- Sc2Pd2Ga3Al (Cm): DFT (r2SCAN) electron occupation of the 4p subshell per gallium atom 2.4, centre of gravity of the occupied Ga 4p states with respect to the Fermi energy -3.08 eV, electron occupation of the 3p subshell per aluminum atom 2.3, centre of gravity of the occupied Al 3p states with respect to the Fermi energy -3.15 eV
- monoclinic C<sub>10</sub>H<sub>11</sub>F<sub>3</sub>O<sub>2</sub>S (P2<sub>1</sub>): r²SCAN+rVV10 electron occupation of the 3p subshell per sulfur atom 2.7, occupied S 3p band center relative to the valence band maximum -4.83 eV, electron occupation of the 2p subshell per fluorine atom 5.2, occupied F 2p band center relative to the valence band maximum -6.23 eV
- triclinic TlCu<sub>5</sub>V<sub>3</sub>O<sub>13</sub> (P-1): r²SCAN+U electron occupation of the 3d subshell per vanadium atom 2.9, occupied V 3d band center relative to the valence band maximum -3.51 eV, electron occupation of the 2p subshell per oxygen atom 4.9, occupied O 2p band center relative to the valence band maximum -2.89 eV
- orthorhombic Ca<sub>3</sub>SbAs (Pmmn): r²SCAN+rVV10 electron occupation of the 4p subshell per arsenic atom 5.0, occupied As 4p band center relative to the valence band maximum -1.62 eV
- C3H6Cl4N3O2P3 (Cmc21): r²SCAN+rVV10 electron occupation of the 2p subshell per oxygen atom 4.8, occupied O 2p band center relative to the valence band maximum -3.79 eV, electron occupation of the 2p subshell per nitrogen atom 4.4, occupied N 2p band center relative to the valence band maximum -2.56 eV, electron occupation of the 3p subshell per chlorine atom 5.2, occupied Cl 3p band center relative to the valence band maximum -2.52 eV
- hexagonal Sc<sub>3</sub>CoAl<sub>3</sub>Sn<sub>2</sub> (P-62m): DFT (r2SCAN) electron occupation of the 3d subshell per scandium atom 1.9, centre of gravity of the occupied Sc 3d states with respect to the Fermi energy -2.09 eV, electron occupation of the 3d subshell per cobalt atom 8.0, centre of gravity of the occupied Co 3d states with respect to the Fermi energy -1.90 eV, electron occupation of the 3p subshell per aluminum atom 2.4, centre of gravity of the occupied Al 3p states with respect to the Fermi energy -3.70 eV
- ZnPdGaO4 (C2/m): DFT (r2SCAN) electron occupation of the 3d subshell per zinc atom 9.9, centre of gravity of the occupied Zn 3d states with respect to the Fermi energy -6.33 eV, electron occupation of the 4d subshell per palladium atom 8.2, centre of gravity of the occupied Pd 4d states with respect to the Fermi energy -3.95 eV, electron occupation of the 4s subshell per gallium atom 0.5, centre of gravity of the occupied Ga 4s states with respect to the Fermi energy -7.37 eV
- I₃Li₂O₉Rb (P2₁/c): DFT (r2SCAN) electron occupation of the 4p subshell per rubidium atom 6.0, occupied Rb 4p band center relative to the valence band maximum -8.09 eV, electron occupation of the 5p subshell per iodine atom 2.3, occupied I 5p band center relative to the valence band maximum -4.69 eV, electron occupation of the 2p subshell per oxygen atom 5.0, occupied O 2p band center relative to the valence band maximum -1.91 eV
- LaInWO6 (P-31c): DFT (r2SCAN) electron occupation of the 5d subshell per lanthanum atom 1.0, occupied La 5d band center relative to the valence band maximum -2.53 eV, electron occupation of the 4f subshell per lanthanum atom 0.2, occupied La 4f band center relative to the valence band maximum -1.45 eV, electron occupation of the 5s subshell per indium atom 0.5, occupied In 5s band center relative to the valence band maximum -4.59 eV
- tetragonal Ca<sub>3</sub>Ag<sub>2</sub>In (P4/mmm): DFT (r2SCAN) electron occupation of the 4d subshell per silver atom 9.9, centre of gravity of the occupied Ag 4d states with respect to the Fermi energy -4.95 eV, electron occupation of the 5s subshell per indium atom 1.6, centre of gravity of the occupied In 5s states with respect to the Fermi energy -5.11 eV, electron occupation of the 5p subshell per indium atom 2.9, centre of gravity of the occupied In 5p states with respect to the Fermi energy -1.39 eV
- alpha-FeC<sub>2</sub>O<sub>4</sub>·2H<sub>2</sub>O: r²SCAN+U+rVV10 electron occupation of the 2p subshell per oxygen atom 4.8, occupied O 2p band center relative to the valence band maximum -5.28 eV
- tetragonal Sc<sub>5</sub>Sb<sub>4</sub>S (I4/mmm): DFT (r2SCAN) electron occupation of the 3p subshell per sulfur atom 4.9, centre of gravity of the occupied S 3p states with respect to the Fermi energy -4.97 eV
- monoclinic Ag<sub>7</sub>Au<sub>4</sub>Sb (C2/m): DFT (r2SCAN) electron occupation of the 5p subshell per antimony atom 3.7, centre of gravity of the occupied Sb 5p states with respect to the Fermi energy -3.82 eV
- hexagonal C<sub>6</sub>H<sub>9</sub>N<sub>3</sub>S<sub>3</sub> (P6<sub>3</sub>/m): r²SCAN+rVV10 electron occupation of the 2p subshell per carbon atom 2.7, occupied C 2p band center relative to the valence band maximum -5.14 eV, electron occupation of the 1s subshell per hydrogen atom 0.7, occupied H 1s band center relative to the valence band maximum -5.24 eV, electron occupation of the 2p subshell per nitrogen atom 3.5, occupied N 2p band center relative to the valence band maximum -3.55 eV
- monoclinic Sc<sub>2</sub>Mn<sub>3</sub>Si (C2): DFT (r2SCAN) electron occupation of the 3d subshell per scandium atom 1.9, centre of gravity of the occupied Sc 3d states with respect to the Fermi energy -1.59 eV, electron occupation of the 3d subshell per manganese atom 5.6, centre of gravity of the occupied Mn 3d states with respect to the Fermi energy -2.92 eV, electron occupation of the 3p subshell per silicon atom 3.4, centre of gravity of the occupied Si 3p states with respect to the Fermi energy -3.51 eV
- monoclinic SbPOF<sub>8</sub> (P2<sub>1</sub>/c): r²SCAN+rVV10 electron occupation of the 5s subshell per antimony atom 0.6, occupied Sb 5s band center relative to the valence band maximum -6.78 eV, electron occupation of the 5p subshell per antimony atom 0.8, occupied Sb 5p band center relative to the valence band maximum -3.56 eV, electron occupation of the 3p subshell per phosphorus atom 0.9, occupied P 3p band center relative to the valence band maximum -5.75 eV
- monoclinic Ta<sub>4</sub>In (C2/m): DFT (r2SCAN) electron occupation of the 5d subshell per tantalum atom 4.0, centre of gravity of the occupied Ta 5d states with respect to the Fermi energy -1.92 eV, electron occupation of the 5s subshell per indium atom 1.0, centre of gravity of the occupied In 5s states with respect to the Fermi energy -6.72 eV, electron occupation of the 5p subshell per indium atom 2.4, centre of gravity of the occupied In 5p states with respect to the Fermi energy -3.33 eV
- tetragonal Fr<sub>2</sub>SnAt<sub>2</sub>Cl<sub>2</sub> (I4/mmm): r²SCAN+rVV10 electron occupation of the 5s subshell per tin atom 1.9, occupied Sn 5s band center relative to the valence band maximum -5.71 eV, electron occupation of the 5p subshell per tin atom 1.5, electron occupation of the 6p subshell per astatine atom 5.5, occupied At 6p band center relative to the valence band maximum -1.63 eV, electron occupation of the 3p subshell per chlorine atom 5.6
- orthorhombic Mg<sub>5</sub>Ni<sub>6</sub>Sn (Cmmm): DFT (r2SCAN) electron occupation of the 3d subshell per nickel atom 9.1, centre of gravity of the occupied Ni 3d states with respect to the Fermi energy -1.82 eV, electron occupation of the 5s subshell per tin atom 1.5, centre of gravity of the occupied Sn 5s states with respect to the Fermi energy -8.53 eV, electron occupation of the 5p subshell per tin atom 3.6, centre of gravity of the occupied Sn 5p states with respect to the Fermi energy -4.04 eV
- monoclinic RbSrPS<sub>4</sub> (P2<sub>1</sub>/m): r²SCAN+rVV10 electron occupation of the 4p subshell per rubidium atom 6.0, occupied Rb 4p band center relative to the valence band maximum -10.02 eV, electron occupation of the 3p subshell per phosphorus atom 2.8, electron occupation of the 3p subshell per sulfur atom 4.9, occupied S 3p band center relative to the valence band maximum -1.90 eV
- CePtSi (I41md): DFT (r2SCAN) electron occupation of the 3p subshell per silicon atom 2.9, centre of gravity of the occupied Si 3p states with respect to the Fermi energy -2.84 eV
- BaInGa (P4/nmm): DFT (r2SCAN) electron occupation of the 5p subshell per barium atom 5.9, centre of gravity of the occupied Ba 5p states with respect to the Fermi energy -14.26 eV, electron occupation of the 5s subshell per indium atom 1.2, centre of gravity of the occupied In 5s states with respect to the Fermi energy -5.52 eV, electron occupation of the 5p subshell per indium atom 2.1, centre of gravity of the occupied In 5p states with respect to the Fermi energy -3.25 eV
- monoclinic LaRhC<sub>2</sub> (Cc): DFT (r2SCAN) electron occupation of the 2p subshell per carbon atom 3.1, centre of gravity of the occupied C 2p states with respect to the Fermi energy -5.07 eV
- orthorhombic Sc<sub>12</sub>Ni<sub>5</sub>Ga (Immm): DFT (r2SCAN) electron occupation of the 4p subshell per gallium atom 3.0, centre of gravity of the occupied Ga 4p states with respect to the Fermi energy -1.80 eV
- hexagonal ScMn<sub>6</sub>AlGe<sub>5</sub> (P-6m2): DFT (r2SCAN) electron occupation of the 3d subshell per scandium atom 1.9, centre of gravity of the occupied Sc 3d states with respect to the Fermi energy -2.12 eV, electron occupation of the 3d subshell per manganese atom 5.8, centre of gravity of the occupied Mn 3d states with respect to the Fermi energy -2.33 eV, electron occupation of the 3p subshell per aluminum atom 2.2, centre of gravity of the occupied Al 3p states with respect to the Fermi energy -3.79 eV
- tetragonal GdGa<sub>6</sub> (P4/nbm): DFT (r2SCAN) electron occupation of the 5d subshell per gadolinium atom 2.2, centre of gravity of the occupied Gd 5d states with respect to the Fermi energy -2.60 eV, electron occupation of the 4f subshell per gadolinium atom 7.0, centre of gravity of the occupied Gd 4f states with respect to the Fermi energy -5.75 eV, electron occupation of the 4s subshell per gallium atom 1.0, centre of gravity of the occupied Ga 4s states with respect to the Fermi energy -6.56 eV
- Sc4Ti2In3N3 (C2/c): DFT (r2SCAN) electron occupation of the 5p subshell per indium atom 2.3, centre of gravity of the occupied In 5p states with respect to the Fermi energy -2.50 eV, electron occupation of the 2p subshell per nitrogen atom 4.2, centre of gravity of the occupied N 2p states with respect to the Fermi energy -4.54 eV
- Ba2Ag3Zn (Fmmm): DFT (r2SCAN) electron occupation of the 5p subshell per barium atom 6.0, centre of gravity of the occupied Ba 5p states with respect to the Fermi energy -14.20 eV, electron occupation of the 4d subshell per silver atom 9.9, centre of gravity of the occupied Ag 4d states with respect to the Fermi energy -5.01 eV, electron occupation of the 3d subshell per zinc atom 10, centre of gravity of the occupied Zn 3d states with respect to the Fermi energy -7.58 eV
- trigonal CsRb<sub>2</sub>Cl<sub>3</sub> (P-3m1): r²SCAN+rVV10 electron occupation of the 5p subshell per cesium atom 6.0, occupied Cs 5p band center relative to the valence band maximum -5.84 eV, electron occupation of the 4p subshell per rubidium atom 6.0, occupied Rb 4p band center relative to the valence band maximum -8.15 eV, electron occupation of the 3p subshell per chlorine atom 5.8, occupied Cl 3p band center relative to the valence band maximum -0.29 eV
- ScZr2Pd3 (P4/mmm): DFT (r2SCAN) electron occupation of the 3d subshell per scandium atom 1.7, centre of gravity of the occupied Sc 3d states with respect to the Fermi energy -2.49 eV, electron occupation of the 4d subshell per zirconium atom 2.9, centre of gravity of the occupied Zr 4d states with respect to the Fermi energy -2.35 eV, electron occupation of the 4d subshell per palladium atom 9.2, centre of gravity of the occupied Pd 4d states with respect to the Fermi energy -3.79 eV
- monoclinic La<sub>2</sub>Mg<sub>3</sub>Ag<sub>2</sub> (C2/m): DFT (r2SCAN) electron occupation of the 5d subshell per lanthanum atom 2.6, centre of gravity of the occupied La 5d states with respect to the Fermi energy -1.54 eV, electron occupation of the 4f subshell per lanthanum atom 0.1, centre of gravity of the occupied La 4f states with respect to the Fermi energy -1.46 eV, electron occupation of the 4d subshell per silver atom 9.8, centre of gravity of the occupied Ag 4d states with respect to the Fermi energy -5.41 eV
- MnF2 (Pa-3): r²SCAN+U electron occupation of the 3d subshell per manganese atom 5.1, occupied Mn 3d band center relative to the valence band maximum -1.96 eV, electron occupation of the 2p subshell per fluorine atom 5.8, occupied F 2p band center relative to the valence band maximum -4.60 eV